According to BEEF-vdW, yttrium scandium hafnium nitride (YSc2Hf3N6) in C2/m (+2% isotropic strain within the (010) plane) has a density of states within about 0.4 eV of the Fermi level of 0.255 states/eV per atom.
At the r²SCAN level, In3Al2GaN5As in Cm (uniaxial strain ∥ [010]: -1.5%) shows a density of states within about 0.4 eV of the Fermi level of 0.080 states/eV per atom, an energy relative to the unstrained cell of 1.934 meV/atom and a uniaxial stress, positive in tension of -2.698 GPa.
At the HSE level, Zn3Sn3S4Se2 in C2/m shows a density of states within about 0.4 eV of the Fermi level of 0.057 states/eV per atom.
According to GGA-PBEsol, CuInSn in I-4m2 has a density of states within about 0.4 eV of the Fermi level of 0.342 states/eV per atom and an energy relative to the P42/mmc order of -4.257 meV/atom.
At the GGA-PBEsol level, intermetallic Co6PtNi5 in Immm shows a density of states within about 0.4 eV of the Fermi level of 1.174 states/eV per atom, a spin polarisation near the Fermi level of -67.62 % and a largest spin moment on one atom of 1.687 μB.
At the optPBE-vdW level, sigma-Ta2Al (uniaxial strain ∥ [100]: +0.5%) shows a density of states within about 0.4 eV of the Fermi level of 0.643 states/eV per atom.
At the GGA-PBEsol level, Ru3Pd3Al5Ga in Cmm2 shows a density of states within about 0.4 eV of the Fermi level of 0.248 states/eV per atom.
According to GGA-PBEsol, niobium arsenide (NbAs) in Cmcm has a density of states within about 0.4 eV of the Fermi level of 0.488 states/eV per atom, a shear modulus (Hill average) of 100.3 GPa, a Young's modulus (Hill average) of 252.5 GPa, a Poisson's ratio (Hill average) of 0.259, a longitudinal speed of sound in a polycrystal of 6.090 km/s and a transverse speed of sound in a polycrystal of 3.474 km/s.
At the MN15-L level, CsCl-type CoSi in Pm-3m ((111)-layered antiferromagnetic order) shows a density of states within about 0.4 eV of the Fermi level of 0.862 states/eV per atom and a largest spin moment on one atom of 0.009 μB.
According to OFR2, intermetallic ScCu2Zn in Pm-3m has a density of states within about 0.4 eV of the Fermi level of 0.511 states/eV per atom.
According to SG4, intermetallic Ni5AuAgIn5 in Cm has a density of states within about 0.4 eV of the Fermi level of 0.496 states/eV per atom.
According to MS1, intermetallic PdNi6Co2In3 in P3m1 has a density of states within about 0.4 eV of the Fermi level of 0.681 states/eV per atom, a spin polarisation near the Fermi level of -34.12 % and a largest spin moment on one atom of 1.692 μB.
At the GGA-PBEsol level, niobium zirconium nitride (NbZr5N5) in C2/m shows a density of states within about 0.4 eV of the Fermi level of 0.424 states/eV per atom.
At the GGA-PBEsol level, intermetallic Fe3Cu in Cmcm shows a density of states within about 0.4 eV of the Fermi level of 0.964 states/eV per atom, a spin polarisation near the Fermi level of -27.51 %, a largest spin moment on one atom of 2.466 μB, a magnetocrystalline anisotropy (positive for an easy axis) of -0.007 meV/atom, a magnetocrystalline anisotropy per volume (positive for an easy axis) of -0.104 MJ/m³ and an orbital moment of the most magnetic element of 0.046 μB.
At the N12 level, intermetallic RhSn2 in Fddd shows a density of states within about 0.4 eV of the Fermi level of 0.473 states/eV per atom.
At the r²SCAN level, BaSrGa6AlIn in Imm2 (-1% biaxial strain in the (010) plane) (remark: doubtful) shows a density of states within about 0.4 eV of the Fermi level of 0.296 states/eV per atom and an energy relative to the unstrained cell of 1.328 meV/atom.
At the v2-sregTM level, CrPt5P in P4/mmm (spins up-up-down) shows a density of states within about 0.4 eV of the Fermi level of 0.698 states/eV per atom, a spin polarisation near the Fermi level of 23.87 % and a largest spin moment on one atom of 3.058 μB.
At the MS-B86bl level, Lu4CSeS in Imma shows a density of states within about 0.4 eV of the Fermi level of 0.426 states/eV per atom.
According to r²SCAN, Sn9Si7 in P3m1 (at 2 GPa) has a density of states within about 0.4 eV of the Fermi level of 0.143 states/eV per atom.
According to BLYP, intermetallic Hf3CdHg2Ga6 in C2/m (at 12 GPa) has a density of states within about 0.4 eV of the Fermi level of 0.289 states/eV per atom.
According to GGA-PBEsol, titanium cobalt nickel germanide (Ti2CoNiGe2) in Pmc21 has a density of states within about 0.4 eV of the Fermi level of 0.736 states/eV per atom, a shear modulus (Hill average) of 87.92 GPa, a Young's modulus (Hill average) of 226.6 GPa, a Poisson's ratio (Hill average) of 0.289, a longitudinal speed of sound in a polycrystal of 6.326 km/s and a transverse speed of sound in a polycrystal of 3.448 km/s.
At the MS-PBEl level, ordered V3Al0.5Ga0.5 in P-4m2 shows a density of states within about 0.4 eV of the Fermi level of 1.249 states/eV per atom, a spin polarisation near the Fermi level of -9.29 % and a largest spin moment on one atom of 0.499 μB.
According to HSEsol, ordered Ti2MnRh2AuAl1.5Ga0.5 in Fmm2 (uniaxial strain ∥ [010]: -1.5%) has a density of states within about 0.4 eV of the Fermi level of 0.267 states/eV per atom.
At the GGA-PBEsol level, silver manganese titanium selenide (Ag2Mn2TiSe6) in P-31m shows a density of states within about 0.4 eV of the Fermi level of 0.585 states/eV per atom, a spin polarisation near the Fermi level of 30.05 % and a largest spin moment on one atom of 3.503 μB.